Computed values

At the HSE06 hybrid DFT level, Pb4S2SeTe (Fmm2) (remark: doubtful: it includes the strain energy of another functional's geometry) shows a Pb2STe–Pb2SSe mixing energy (Pmm2 endmembers as reference) of -4.643 meV atom⁻¹.